Computed values

O on S's site beside O on S's site across the layer in free-standing monolayer 2H-MoS2 by rev-vdW-DF2 (remark: not checked against measurements) => E_bind for neutral pair from neutral constituents (energy cost of separating the pair) 0.13 eV
reaction NH3* + O* → NH2* + OH* on Al-terminated RuAl(100) by optB88-vdW//rev-vdW-DF2 (remark: not checked against measurements) => reaction energy for separately adsorbed reactants and products -0.43 eV
hexagonal Ta5Ge3B (space group P63/mcm) by r2SCAN => unit-cell edge length a 7.687 angstrom, length of lattice vector c 5.325 angstrom
bare W(110), reaction Hf(NMe2)4 → C8H23HfN4* + H* (by C-H scission; Hf(NMe2)4 = tetrakis(dimethylamido)hafnium) at a full inhibitor layer of 2,2,6,6-tetramethyl-3,5-heptanedione (enol) (bound by Hthd → C11H19O2* + ½ H2; 1.3 per nm²), less one molecule per cell,, 1.48 nm² cell, gas at 10 Pa by transition-state theory on r²SCAN+rVV10 (remark: not checked against measurements; with estimated vibrations) => Arrhenius activation energy at 250 °C, relative to the adsorbed state 0.41 eV, log10(A / s⁻¹) for the reaction from the adsorbed state at 250 °C 13.1, log10[k(250 °C)/s⁻¹] for the adsorbed precursor state reacting 9.2, log10(k_−1/s⁻¹) for the reverse step at 250 °C 1.2, log10 of the reaction probability per surface collision at 250 °C 0.0